Simulation summary

Q: What does PBEsol give for orthorhombic Cs1 F7 La1 Lu1 in #38 (remark: without LO-TO splitting)?
A: The highest Γ-point phonon frequency is 479 cm⁻¹.

Q: What does PBEsol give for Ba3HfSnPbO9 in P3m1 (on the lattice of Ba3HfTiSnO9) (remark: without LO-TO splitting)?
A: The highest Γ-point phonon frequency is 858 cm⁻¹.

Q: What does HSE06 give for Al4PNSb2 in Amm2 (remark: without LO-TO splitting)?
A: The highest Γ-point phonon frequency is 549 cm⁻¹.

Task: estimate the PBEsol result for hexagonal titanium diboride (-2.25% [11-20] uniaxial strain, lateral dimensions fixed) (remark: without LO-TO splitting).
Answer: highest Γ-point phonon frequency 969 cm⁻¹

Task: estimate the rVV10 result for NiAgC4N4 in Cmcm (remark: without LO-TO splitting).
Answer: highest Γ-point phonon frequency 2180 cm⁻¹

Task: estimate the HSE06 result for trigonal Al2 Co2 Si1 in #164 (remark: without LO-TO splitting).
Answer: highest Γ-point phonon frequency 394 cm⁻¹

Task: estimate the MACE-MPA-0 (machine-learned potential) result for trigonal Ag2 Ga1 O4 Sb1 in #164 (remark: without LO-TO splitting).
Answer: highest Γ-point phonon frequency 576 cm⁻¹

Q: What does rVV10 give for orthorhombic Cu1 O4 Sn3 in #38 (remark: without LO-TO splitting)?
A: The highest Γ-point phonon frequency is 509 cm⁻¹.